Calculations on the ligand transfer F* + Al(C2H5)3 → C2H5* + AlF(C2H5)2, which hands C2H5 to a top Al atom (originally bonded to 2 O and 2 F) on fluorinated α-Al2O3(0001), with 10.2 F per nm² (1.37 nm² cell) with r²SCAN+rVV10 (remark: not checked against measurements; the starting site has a lower form) yield an adsorption energy before reaction (negative if bound) of -1.54 eV, a reaction energy (from the separated reactants to the separated products) of -0.50 eV, a reaction energy (from the separated reactants to the adsorbed products, before desorption) of -1.77 eV and a desorption energy of the gaseous product of 1.27 eV.

With transition-state theory on HSE06-D3(BJ)//r²SCAN+rVV10 with a CCSD(T) cluster correction, we obtain for the reaction N-Ti(NH2)(NMe2)2* + NH3 → N-Ti(NH2)2(NMe2)* + HNMe2 (co-reactant's ligand exchange; following N-H* + Ti(NMe2)4 → N-Ti(NMe2)3* + HNMe2 and then N-Ti(NMe2)3* + NH3 → N-Ti(NH2)(NMe2)2* + HNMe2; the grafted Ti is bonded to one NH of the surface) on β-Si3N4(0001) functionalized with 6.0 NH2 and 6.0 NH per square nanometer (in-plane supercell area of 1.50 nm²) (remark: r2SCAN+rVV10 missed its lab check on barriers) a log10 of the rate of crossing the barrier in s⁻¹ (from the gas at 1 Torr, per free site, 100 °C) of -7.0, a log10 of the rate of crossing the barrier in s⁻¹ (from the gas at 1 Torr, per free site, 200 °C) of -5.0, a log10 of the rate of crossing the barrier in s⁻¹ (from the gas at 1 Torr, per free site, 300 °C) of -3.6, a log10 of the rate of crossing the barrier in s⁻¹ (from the gas at 1 Torr, per free site, 400 °C) of -2.6, a log10 of the rate constant of crossing the barrier in s⁻¹ (from the adsorbed state, 100 °C) of -0.8 and a log10 of the rate constant of crossing the barrier in s⁻¹ (from the adsorbed state, 200 °C) of 1.9.